Q: What does r²SCAN+rVV10 give for the reaction Si-O + CH3OH → Si-OCH3 + H-O of one molecule with one Si-O bond in borophosphosilicate glass with three B and two P to 14 Si (modelled as Si28B6P4O75) (at one 1.6 Å bond picked as typical, with the attacked Si bonded to 4 O, and the leaving O to 2 Si at an angle of 138° to the bond, in the product) (remark: the glass is a bond-switching model)?
A: The net Bader charge of the silicon atom under attack is 3.25 e, the Bader effective charge of the departing O atom is -1.51 e, the Bader charge of the oxygen from the molecule is -1.39 e and the partial charge (Bader) on the transferred H is 0.70 e.

Q: What does r²SCAN+rVV10 give for the reaction Si-CH3 + HBr → Si-Br + CH4 of one molecule with one Si-CH3 bond in low-k organosilicate glass (SiCOH) with a 1:1 CH3:Si ratio (Si₂₂C₂₂O₃₃H₆₆ supercell) (transition state of attack on Si bonded to 3 O and 1 C, at one 1.84 Å bond chosen for a low-energy TS, the leaving C linked to 3 H and 1 Si with angles of 111°, 111° and 112° to that bond) (remark: the glass is a bond-switching model)?
A: The net Bader charge of the silicon atom under attack is 3.13 e, the Bader effective charge of the departing C atom is -0.28 e, the Bader charge of the bromine from the molecule is -0.69 e and the partial charge (Bader) on the transferred H is -0.07 e.

Q: What does r²SCAN+rVV10 give for the reaction Si-C + HCl → Si-Cl + H-C of one molecule with one Si-C bond in H-free amorphous silicon oxycarbide with 9 at.% C (Si₄₂C₁₀O₆₄ model) (at one 1.89 Å bond picked as typical, with the attacked Si bonded to 2 O and 2 C, and the leaving C to 4 Si at angles of 82°, 112° and 120° to the bond, before the molecule comes) (remark: the glass is a bond-switching model)?
A: The net Bader charge of the silicon atom under attack is 3.03 e and the Bader effective charge of the departing C atom is -2.74 e.

Task: estimate the r²SCAN+rVV10 result for the reaction Si-O + CH3OH → Si-OCH3 + H-O of one molecule with one Si-O bond in methyl-terminated OSG (SiCOH) with Me/Si ≈ 0.33 (Si₃₀C₁₀O₅₅H₃₀ cell) (product structure from scission of a representative 1.6 Å bond in a 147° Si–O–Si bridge, target Si originally bound to 4 O, departing O to 2 Si) (remark: the glass is a bond-switching model).
Answer: net Bader charge of the silicon atom under attack 3.26 e, Bader effective charge of the departing O atom -1.45 e, Bader charge of the oxygen from the molecule -1.38 e and partial charge (Bader) on the transferred H 0.64 e

Task: estimate the r²SCAN+rVV10 result for the reaction Si-O + NH3 → Si-NH2 + H-O of one molecule with one Si-O bond in low-density amorphous SiO₂ (at one 1.63 Å bond picked for a low transition state and for a low product, with the attacked Si bonded to 4 O, and the leaving O to 2 Si at an angle of 160° to the bond, before the molecule comes) (remark: the glass is a bond-switching model).
Answer: net Bader charge of the silicon atom under attack 3.26 e and Bader effective charge of the departing O atom -1.64 e

Q: What does r²SCAN+rVV10 give for the reaction Si-Si + NH3 → Si-NH2 + H-Si of one molecule with one Si-Si bond in SiN:H (Si-rich, amorphous, H content 13 at.%, model Si₅₂N₅₆H₁₆) (at one 2.37 Å bond picked for a low product, with the attacked Si bonded to 3 N and 1 Si, and the leaving Si to 3 N and 1 Si at angles of 98°, 98° and 117° to the bond, with the molecule beside it, before it reacts) (remark: the glass is a bond-switching model; other bonds change too)?
A: The net Bader charge of the silicon atom under attack is 2.33 e, the Bader effective charge of the departing Si atom is 2.21 e, the Bader charge of the nitrogen from the molecule is -1.41 e and the partial charge (Bader) on the transferred H is 0.48 e.

Task: estimate the r²SCAN+rVV10 result for the reaction Si-O + HCl → Si-Cl + H-O of one molecule with one Si-O bond in borosilicate glass with an atomic ratio B:Si = 4:15 (modeled as Si₃₀B₈O₇₂) (at one 1.63 Å bond picked for a low product, with the attacked Si bonded to 4 O, and the leaving O to 1 B and 1 Si at an angle of 137° to the bond, before the molecule comes) (remark: the glass is a bond-switching model).
Answer: net Bader charge of the silicon atom under attack 3.27 e and Bader effective charge of the departing O atom -1.62 e

Q: What does r²SCAN+rVV10 give for the reaction Si-OH + CH3OH → Si-OCH3 + H2O of one molecule with one Si-OH bond in amorphous SiO₂ network averaging 1/6 OH group per Si atom (model stoichiometry Si₃₆O₇₅H₆) (at one 1.61 Å bond picked for a low transition state, with the attacked Si bonded to 4 O, and the leaving O to 1 H and 1 Si at an angle of 120° to the bond, with the molecule beside it, before it reacts) (remark: the glass is a bond-switching model)?
A: The net Bader charge of the silicon atom under attack is 3.26 e, the Bader effective charge of the departing O atom is -1.51 e, the Bader charge of the oxygen from the molecule is -1.19 e and the partial charge (Bader) on the transferred H is 0.63 e.